DFT results

transition-state theory on optB88-vdW//r²SCAN+rVV10 predicts that the reaction HfCp2Me2 → Hf(C5H5)2Me* + Me* (HfCp2Me2 = bis(cyclopentadienyl)dimethylhafnium) at a full inhibitor layer of butanethiol (bound by BuSH → C4H9S* + ½ H2; 6.1 per nm²) on bare W(110) slab (1.48 nm² cell, gas at 10 Pa) (remark: not checked against measurements; a surface atom is drawn up, over an unknown barrier; from a constrained structure, not a true saddle; the final products' energy is unknown; with estimated vibrations) has a log10 of the net rate per site in s⁻¹ at 150 °C, for this reaction in the absence of competing ones of -95.2, a log10 of the net rate per site in s⁻¹ at 250 °C, for this reaction in the absence of competing ones of -77.7 and a log10 of the net rate per site in s⁻¹ at 350 °C, for this reaction in the absence of competing ones of -65.9.
transition-state theory on ωB97M-V//r²SCAN+rVV10 gives the reaction [C4H9S]* + HfCl4 → Cl* + [C4H9S]HfCl3 at a full inhibitor layer of butanethiol (bound by BuSH + NH2* → C4H9S* + NH3; 3.8 per nm²), less one molecule per cell, on monoclinic HfO2(001) after amination to coverages of 3.8 nm⁻² bridging NH2 and 3.8 nm⁻² bridging OH (1.06 nm² cell, gas at 10 Pa) (remark: not checked against measurements; in the adsorbed product the ligand only bridges to the surface; no saddle was found; the product can fall back, so it assumes a further step that takes 1 s; the products lie above the transition state; the slab has a lower form; with estimated vibrations) a log10 of the net rate per site in s⁻¹ at 150 °C, for this reaction in the absence of competing ones of -9.1, a log10 of the net rate per site in s⁻¹ at 250 °C, for this reaction in the absence of competing ones of -7.3 and a log10 of the net rate per site in s⁻¹ at 350 °C, for this reaction in the absence of competing ones of -4.7.
transition-state theory on r²SCAN+rVV10 gives the reaction SiH3(NSi2H6) → SiH2(NSi2H6)* + H* at a full inhibitor layer of butanethiol (bound by BuSH → C4H9S* + ½ H2; 6.1 per nm²), less one molecule per cell, on bare Cu(111) slab (1.48 nm² cell, gas at 10 Pa) (remark: not checked against measurements; assumes that the H is carried off; from a constrained structure, not a true saddle; the top may be a constrained point on the way into the layer; with estimated vibrations) a log10 of the net rate per site in s⁻¹ at 150 °C, for this reaction in the absence of competing ones of -0.6, a log10 of the net rate per site in s⁻¹ at 250 °C, for this reaction in the absence of competing ones of -0.7 and a log10 of the net rate per site in s⁻¹ at 350 °C, for this reaction in the absence of competing ones of -0.9.
transition-state theory on r²SCAN+rVV10 gives the reaction MoCl5 → MoCl4* + Cl* at a full inhibitor layer of aniline (bound by aniline → C6H6N* + ½ H2; 4.0 per nm²), less one molecule per cell, on Ru(0001), with a quarter layer of O in hcp hollows (2×2) (1.76 nm² cell, gas at 10 Pa) (remark: not checked against measurements; the product can fall back, so it assumes a further step that takes 1 s; with estimated vibrations) a log10 of the net rate per site in s⁻¹ at 250 °C, for this reaction in the absence of competing ones of -8.2, a log10 of the net rate per site in s⁻¹ at 400 °C, for this reaction in the absence of competing ones of -6.2 and a log10 of the net rate per site in s⁻¹ at 550 °C, for this reaction in the absence of competing ones of -4.9.
transition-state theory on ωB97M-V//r²SCAN+rVV10 predicts that the reaction Co(CO)2* + H2 → CoH(CO)2* + H* (with that H on an atom that held the fragment) on amorphous SiO2 with 4.1 OH per nm², carrying the product of O-H* + CoCp(CO)2 → O-Co(CO)2* + CpH (1.45 nm² cell, gas at 10 Pa) (remark: not checked against measurements; a higher saddle may lie on the way; a lower path may exist; one patch of a glass that a learned potential made; other bonds change too; the precursor's own reaction is doubtful; the product can fall back, so it assumes a further step that takes 1 s; the slab has a lower form; with estimated vibrations) has a log10 of the net rate per site in s⁻¹ at 150 °C, for this reaction in the absence of competing ones of -14.7, a log10 of the net rate per site in s⁻¹ at 250 °C, for this reaction in the absence of competing ones of -13.8, a log10 of the net rate per site in s⁻¹ at 350 °C, for this reaction in the absence of competing ones of -13.3 and a log10 of the net rate per site in s⁻¹ at 450 °C, for this reaction in the absence of competing ones of -12.8.
transition-state theory on optB88-vdW//r²SCAN+rVV10 predicts that the reaction [C5H7O2]* + Ru(tmm)(CO)3 → [C5H7O2]Ru(tmm)(CO)2* + CO (Ru(tmm)(CO)3 = tricarbonyl(trimethylenemethane)ruthenium) at a full inhibitor layer of acetylacetone (enol) (bound by Hacac → C5H7O2* + ½ H2; 3.3 per nm²), less one molecule per cell, on bare Mo(110) (1.54 nm² cell, gas at 10 Pa) (remark: not checked against measurements; from a constrained structure, not a true saddle; the constraint may raise the top; with estimated vibrations) has a log10 of the net rate per site in s⁻¹ at 150 °C, for this reaction in the absence of competing ones of -10.3, a log10 of the net rate per site in s⁻¹ at 250 °C, for this reaction in the absence of competing ones of -8.9 and a log10 of the net rate per site in s⁻¹ at 350 °C, for this reaction in the absence of competing ones of -7.9.
transition-state theory on optB88-vdW//r²SCAN+rVV10 predicts that the reaction O-H* + Ru(tmm)(CO)3 → O-Ru(CO)3(tmm·H)* (Ru(tmm)(CO)3 = tricarbonyl(trimethylenemethane)ruthenium) at a full inhibitor layer of 3-hexyne (bound by hexyne + H* → C6H11*; 3.1 per nm²) on TiN(111) with θ(O) = 1 at the next N sites and θ(H) = 1/3 on top of the O (1.62 nm² cell, gas at 10 Pa) (remark: not checked against measurements; a structure isn't fully relaxed; from a constrained structure, not a true saddle; other bonds change too; the final products' energy is unknown; with estimated vibrations) has a log10 of the net rate per site in s⁻¹ at 150 °C, for this reaction in the absence of competing ones of -34.0, a log10 of the net rate per site in s⁻¹ at 250 °C, for this reaction in the absence of competing ones of -27.5 and a log10 of the net rate per site in s⁻¹ at 350 °C, for this reaction in the absence of competing ones of -23.2.
transition-state theory on optB88-vdW//r²SCAN+rVV10 predicts that the reaction O-H* + Hf(NMe2)4 → O-Hf(NMe2)3* + HNMe2 (Hf(NMe2)4 = tetrakis(dimethylamido)hafnium) at a full inhibitor layer of acetylacetone (enol) (bound by Hacac + OH* → C5H7O2* + H2O; 2.5 per nm²), less one molecule per cell, on native-oxide model for ruthenium consisting of a disordered RuO2 layer on Ru(0001) with 3.8 OH per square nanometre (1.57 nm² cell, gas at 10 Pa) (remark: not checked against measurements; an unconfirmed saddle; its electronic state is in doubt; one patch of a glass that a learned potential made; other bonds change too; with estimated vibrations) has a log10 of the net rate per site in s⁻¹ at 150 °C, for this reaction in the absence of competing ones of 4.1, a log10 of the net rate per site in s⁻¹ at 250 °C, for this reaction in the absence of competing ones of 4.1 and a log10 of the net rate per site in s⁻¹ at 350 °C, for this reaction in the absence of competing ones of 4.0.
transition-state theory on r²SCAN+rVV10 gives the reaction Cl* + MoF6 → F* + MoF5Cl on β-Si3N4(0001) with Cl and NH coverages of 6.0 and 6.0 nm⁻² (1.50 nm² cell, gas at 10 Pa) (remark: this method missed its lab check on sticking probabilities; with estimated vibrations) a log10 of the net rate per site in s⁻¹ at 150 °C, for this reaction in the absence of competing ones of -18.5, a log10 of the net rate per site in s⁻¹ at 250 °C, for this reaction in the absence of competing ones of -15.0, a log10 of the net rate per site in s⁻¹ at 350 °C, for this reaction in the absence of competing ones of -12.6 and a log10 of the net rate per site in s⁻¹ at 450 °C, for this reaction in the absence of competing ones of -10.9.